crystal	system	functional	remark	log10 of the surface reaction rate constant relative to the adsorbed state, k in s⁻¹, T = 250 °C
SiOCH model surface of methylated a-SiO₂ (2.8 Si-CH₃/nm², 1.4 OH/nm²)	reaction [C2H3O2]* + RuCpEt(CO)2 → [C2H3O2]Ru(C5H5)Et(CO)* + CO (RuCpEt(CO)2 = dicarbonyl(cyclopentadienyl)(ethyl)ruthenium) at a full inhibitor layer of acetic acid (bound by AcOH + OH* → C2H3O2* + H2O; 0.7 per nm²), 1.45 nm² cell, gas at 10 Pa	transition-state theory on HSE06-D3(BJ)//r²SCAN+rVV10	not checked against measurements; an unconfirmed saddle; one patch of a glass that a learned potential made; the slab may have a lower form; with estimated vibrations	-11.7